Calculated properties

Q: What does r2SCAN with independent particles and G0W0's gap, where absorption reaches 1 per μm give for corundum-type In$_2$O$_3$ (remark: by direct transitions alone, 0.41 eV above the indirect gap)?
A: The photon energy at α = 1 × 10⁴ cm⁻¹ is 3.40 eV.

Q: What does an independent-particle absorption spectrum (r2SCAN, shifted to HSE06's gap) give for InGaSe2 (R3m)?
A: The photon energy at α = 1 × 10⁴ cm⁻¹ is 1.59 eV, the electronic contribution to the relative permittivity at the independent-particle level is 7.05, the spread of the absorption onset energy E$_{onset}$ between polarisations is 0.87 eV and the calculated absorption onset relative to the band gap is 0.19 eV.

Task: estimate the r2SCAN+rVV10 with independent particles and HSE06's gap, where absorption reaches 1 per μm result for antifluorite Rb2Se (Fm-3m) (remark: by direct transitions alone, 0.35 eV above the indirect gap).
Answer: photon energy at α = 1 × 10⁴ cm⁻¹ 3.07 eV

Task: estimate the r2SCAN with independent particles and r2SCAN's gap, where absorption reaches 1 per μm result for Ca$_5$Ti$_2$As$_6$ (Pbam, No. 55) (gap: own, wavelength: 589, thickness: 500).
Answer: photon energy at α = 1 × 10⁴ cm⁻¹ 1.25 eV

Task: estimate the r2SCAN+rVV10 with independent particles and HSE06's gap, where absorption reaches 1 per μm result for K$_2$HgSe$_2$ (I4/mmm, No. 139) (remark: by direct transitions alone, 0.61 eV above the indirect gap).
Answer: photon energy at α = 1 × 10⁴ cm⁻¹ 3.10 eV

Q: What does r2SCAN with independent particles and HSE06's gap, where absorption reaches 1 per μm give for Na$_2$SnI$_4$ (P-1, No. 2) (gap: HSE06, wavelength: 589, thickness: 500) (remark: by direct transitions alone, 0.03 eV above the indirect gap)?
A: The photon energy at α = 1 × 10⁴ cm⁻¹ is 2.45 eV.

Task: estimate the an independent-particle absorption spectrum (r2SCAN+rVV10, shifted to HSE06's gap) result for Cs$_3$BN$_2$ (C2/c, No. 15) (remark: by direct transitions alone, 0.54 eV above the indirect gap).
Answer: photon energy at α = 1 × 10⁴ cm⁻¹ 3.22 eV

Q: What does r2SCAN+rVV10 with independent particles and HSE06's gap, where absorption reaches 1 per μm give for KNbS2 (P63/mmc) (remark: by direct transitions alone, 0.29 eV above the indirect gap)?
A: The photon energy at α = 1 × 10⁴ cm⁻¹ is 1.65 eV.